With r²SCAN, we obtain for Pd14ZnAl (P4/mmm, tetragonal) a mean imaginary dielectric constant ε₂ due to interband transitions at wavelengths of 800 to 2500 nm of 52.
Calculations on BaSrSn2Bi (Imm2, orthorhombic) with r2SCAN+rVV10 yield a mean imaginary dielectric constant ε₂ due to interband transitions at wavelengths of 800 to 2500 nm of 12.